First-principles data

According to r2SCAN, Fe2Co5Ni (space group I4/mmm, no. 139) (-3% axial strain along [001] at fixed cross-section) has a total magnetic moment per atom of 1.89 μ_B/atom.
At the PBEsol+SOC level, Gd3NbO7 (space group C2221) shows a total magnetic moment per atom of 1.90 μ_B/atom.
According to HSE06, CoB2O4 (space group C2/c, no. 15) (parallel spin alignment) has a total magnetic moment per atom of 0.43 μ_B/atom.
In experiments on Co2FeAl0.5Si0.5 (alloy, Heusler, Fm-3m), the saturation moment per atom is 1.38 μB (epitaxial film, SQUID magnetometry). According to r2SCAN, Fe2Co4AlSi (space group P4/nmm, no. 129) has a total magnetic moment per atom of 1.38 μ_B/atom.
According to PBEsol, MnTiH6 (space group R-3m, no. 166) has a total magnetic moment per atom of 0.13 μ_B/atom.
At the HSE06 level, Gd3SnC (space group Pm-3m) shows a total magnetic moment per atom of 4.35 μ_B/atom.
According to PBEsol, In2CuMnS4 (space group Fmm2, no. 42) has a total magnetic moment per atom of 0.52 μ_B/atom.
At the r2SCAN level, Pt4NiAg (space group P4/mmm, no. 123) ((100)-layered antiferromagnetic order) shows a total magnetic moment per atom of 0.00 μ_B/atom.
According to PBEsol, Zr2FeIn3 (space group P63/mmc, no. 194) (remark: not the ground state) has a total magnetic moment per atom of 0.40 μ_B/atom.
According to AM05, Au2CoSn (space group F-43m, no. 216) has a total magnetic moment per atom of 0.34 μ_B/atom.
At the HISS level, LaSm3N4 (space group Pm-3m) (-2.4% uniaxial strain along [110]) shows a total magnetic moment per atom of 1.88 μ_B/atom.
At the B1WC level, KFeO6I (space group P312, no. 149) (under 5 GPa) shows a total magnetic moment per atom of 0.22 μ_B/atom.